the gas-phase reaction Cu(hfac)2(NCMe) → Cu(hfac)2 + MeCN, NCMe: acetonitrile, hfac: hexafluoroacetylacetonato by a collision-limit estimate on r²SCAN-D4//PBE0-D3(BJ) (remark: not checked against measurements) => log10 of an upper bound on the high-pressure rate constant in s⁻¹ (200 °C) 12.2
non-crystalline Al2O3 carrying 7.2 OH per nm² of surface, C atom (bonded to 2 H, C and S) of intact adsorbed EtSH, θ = 0.90 nm⁻² by r²SCAN+rVV10 (remark: one small patch, and a learned potential made the glass; the surface is metastable, as it has a lower form) => bond length C-H 1.09 Å, bond length C-C 1.51 Å, bond length C-S 1.83 Å, height above the adsorbate-free surface's top heavy atom 0.8 Å
(001)-oriented polar orthorhombic Hf0.5Zr0.5O2 (space group Pca2_1) between short-circuited (110)-oriented tungsten electrodes, 8 cation planes thick, ordered alloy, bcc W strained to fit the film, abrupt single-domain model, polarization counted from cubic fluorite, with 1/2 F added for each outermost cation at its top interface, polarized toward the top interface, at the interface that the polarization points toward by r²SCAN+rVV10 (remark: not checked against measurements; the film reconstructed here) => areal density of contacts from the film's Hf to the electrode's W 13.9 per nm², shortest length of contacts from the film's Hf to the electrode's W 2.92 Å, mean length of contacts from the film's Hf to the electrode's W 3.44 Å
TiI4* → TiI3* + I* on N/Ti-terminated TiN(100) by r²SCAN+rVV10//rev-vdW-DF2 (remark: this method puts whole depositions too far uphill; an adsorbed state has a lower form, perhaps behind a barrier) => reaction energy (each species adsorbed separately) -1.43 eV
H atom transfer from adsorbed CH2N to the Si-terminated (112) surface of tetragonal MoSi2, leaving HCN* by harmonic transition-state theory on optB88-vdW//rev-vdW-DF2 (remark: the same calculation in rev-vdW-DF2 missed its lab check on barriers; the barrier may be too low, as DFT didn't follow the whole path) => log10 of the forward rate constant in s⁻¹ (200 °C) 0.8, log10 of the forward rate constant in s⁻¹ (300 °C) 3.0, log10 of the forward rate constant in s⁻¹ (400 °C) 4.5
alpha-Ga2O3 (R-3c, no. 167), Zn interstitial, dopant-favourable growth limit, μ_Zn − μ_Zn(elemental) = -0.41 eV by r²SCAN with HSE06 band edges (remark: a lower state may be missing; not checked against measurements) => formation energy with Fermi level at valence band top (charge +2) -3.60 eV, formation energy with Fermi level in mid gap 1.04 eV
amorphous InGaZnO4 of low density (5.24 g/cm³), O atom (bonded to 1 Ga and 2 Zn; 3.37 Å from the defect) at an O vacancy (charge 0; the missing O was bonded to 2 In and 2 Zn; nearest metals In at 2.1 Å, In at 2.1 Å, Zn at 2.5 Å, Zn at 2.6 Å and Ga at 3.7 Å) by LAK on r²SCAN geometries (remark: such values missed their lab check; a learned potential made the glass; includes a lasting rearrangement of the glass) => quadrupole coupling C_Q of ¹⁷O 4.48 MHz
nitrided SiO2 on the polar faces of 4H-SiC, Si atom (bonded to 2 O at 1.61 to 1.66 Å, 1 N at 1.75 Å and 1 Si at 2.45 Å; 1.4 Å from the defect's centre; 1.3 Å into the amorphous SiO2 from the interface at the Si face (0001) of 4H-SiC) at an O vacancy (charge 0; 0.9 Å into the amorphous SiO2 from the interface at the Si face (0001) of 4H-SiC) in a stack by HSE06 ΔSCF (remark: atoms' shifts narrowly missed their lab check; one small model of the interface; the frozen core made Si's shifts 12% too large in test molecules) => core-level Si 2p binding-energy shift (relative to the same atom without the defect) -0.75 eV
adlayer of dmpd on Ru(10-15), 1.69 nm² cell, dmpd: 2,4-dimethylpentadienyl by rev-vdW-DF2 => work function (2.4 per nm²) 3.68 eV, mean Bader charge per adsorbate (2.4 per nm²) -0.45 e
aqueous cleavage of the Zn-O bond of Zn(OH)(H2O)2-OZn(OH)(H2O)2 (a cluster model of an oxide of In, Ga, Zn or Sn, such as IGZO or ITO) by HF2⁻ with NH4⁺, via initial addition of the incoming ligand to the metal, 1 M etchant as a preformed complex, 3 added explicit waters by PBE0-D3(BJ)/SMD//B3LYP-D4 (remark: this method missed its lab check; the change with temperature is unreliable; the metal has fewer neighbors than in many solids, so may react far more easily than its film; the metal may hold too few waters; ωB97M-V's barriers on metals are below measured ones; forms with a further bridge, which can be much lower, were left out) => log10 of the Eyring rate per bond in s⁻¹ (80 °C, 1 mol/L of preassociated etchant) 7.1
clean RuAl(110) surface, C atom (bonded to 2 H, N and C; one of 2 alike) of intact adsorbed HNEt2, θ = 1.00 nm⁻² by r²SCAN ΔSCF on r²SCAN+rVV10 geometries (remark: not checked against measurements; the hole is probably overscreened in this small cell) => core-level C 1s binding-energy shift (relative to C bonded to 2 H, N and C in gaseous HNEt2, after adding the adsorbate-free surface's work function) -0.28 eV, final-state (screening) part of the C 1s shift (relative to C bonded to 2 H, N and C in gaseous HNEt2, after adding the adsorbate-free surface's work function) -2.10 eV
decomposition of adsorbed CHCHC to adsorbed CHC and adsorbed CH on Rh(111) with 7.9 preadsorbed O atoms per nm², A = 1.01 nm² by harmonic transition-state theory on rev-vdW-DF2 (remark: this method missed its lab check on clean surfaces' barriers; the layer rearranges into a higher form than its reference, and a lower one may exist; the search may have missed a lower arrangement of the layer) => log10 of the forward rate constant in s⁻¹ (200 °C) -1.5, log10 of the forward rate constant in s⁻¹ (300 °C) 1.1, log10 of the forward rate constant in s⁻¹ (400 °C) 3.0, log10 of the backward rate constant in s⁻¹ (300 °C, per site at unit coverages) 4.0